First-principles data

Crystal	Space group	Functional	Result
Sr2Ir2Al3	C2/m	r2SCAN meta-GGA	principal EFG component V_zz at the Ir site -27.2 ×10²¹ V/m²; EFG asymmetry parameter η at the Ir site 0.53
La₂SrP	No. 166	r²SCAN+rVV10	principal EFG component V_zz at the Sr site -3.26 ×10²¹ V/m²; EFG asymmetry parameter η at the Sr site 0.00; unsigned quadrupole coupling constant (QCC) of Sr 24.0 MHz; highest Sr NQR frequency 4.01 MHz; principal EFG component V_zz at the La site 0.32 ×10²¹ V/m²; EFG asymmetry parameter η at the La site 0.00
Pd₂IrTa	No. 38	r2SCAN meta-GGA	principal EFG component V_zz at the Ir site 15.9 ×10²¹ V/m²; EFG asymmetry parameter η at the Ir site 0.18; unsigned quadrupole coupling constant (QCC) of Ir 314 MHz; highest Ir NQR frequency 158 MHz
C₁₈H₁₅F₄IrNO	No. 2	r²SCAN+rVV10	principal EFG component V_zz at the Ir site 25.2 ×10²¹ V/m²; EFG asymmetry parameter η at the Ir site 0.50
HgIn4I2Cl2	C2/m	r²SCAN+rVV10	principal EFG component V_zz at the Hg site 13.5 ×10²¹ V/m²; EFG asymmetry parameter η at the Hg site 0.89; unsigned quadrupole coupling constant (QCC) of Hg 126 MHz; highest Hg NQR frequency 70.9 MHz
ZrOsGe	P-62m	r2SCAN meta-GGA	principal EFG component V_zz at the Os site 14.2 ×10²¹ V/m²; EFG asymmetry parameter η at the Os site 0.24
Ir₂TaTi₃	No. 123	r2SCAN meta-GGA	principal EFG component V_zz at the Ir site -18.9 ×10²¹ V/m²; EFG asymmetry parameter η at the Ir site 0.00
GeIrO₄	No. 65	r2SCAN meta-GGA	principal EFG component V_zz at the Ir site -20.0 ×10²¹ V/m²; EFG asymmetry parameter η at the Ir site 0.32
Au₆CaBa₁₂	No. 204	r2SCAN meta-GGA	principal EFG component V_zz at the Au site 19.8 ×10²¹ V/m²
Ga₂Ir₂NiCoTi₂	No. 115	r2SCAN meta-GGA	principal EFG component V_zz at the Ni site 0.04 ×10²¹ V/m²
Al₄IrRhSr₂	No. 38	r2SCAN meta-GGA	principal EFG component V_zz at the Ir site 21.9 ×10²¹ V/m²; EFG asymmetry parameter η at the Ir site 0.09; unsigned quadrupole coupling constant (QCC) of Ir 433 MHz; highest Ir NQR frequency 217 MHz
Zn₄Au₃PtSr₂	No. 115	r2SCAN meta-GGA	principal EFG component V_zz at the Pt site 13.0 ×10²¹ V/m²; EFG asymmetry parameter η at the Pt site 0.00